DFT results

Calculations on Rb substituting for K in cubic perovskite KVF3 (1 in 8) with DFT-HSE06 (remark: not the ground state) yield a computed largest energy gap near the Fermi level of 3.129 eV, a computed energy of the lowest unoccupied state relative to the highest occupied state of 3.129 eV, a cell spin magnetic moment of 24 Bohr magnetons and a largest on-site spin moment of 2.429 Bohr magnetons.
Calculations on an ultrathin sheet of InSbSSe₂ in No. 156 (3L) with r²SCAN+D3(BJ) (remark: doubtful) yield an E_vac − EF of 4.28 eV.